Calculated properties

When a Ga atom (bonded to 5 O; to 4 O without the defect; 2.34 Å from the defect) at interstitial H (charge +1; as a hydroxyl; nearest metals Ga at 2.3 Å, Ga at 2.7 Å, In at 2.8 Å, Zn at 2.9 Å and In at 3.0 Å) in amorphous InGaZnO$_{4}$ generated with a cooling rate of 3 K/ps is calculated with HSE06 on r²SCAN geometries (remark: such values missed their lab check; a learned potential made the glass; includes a lasting rearrangement of the glass), the quadrupole coupling C_Q of ⁷¹Ga is -17.1 MHz.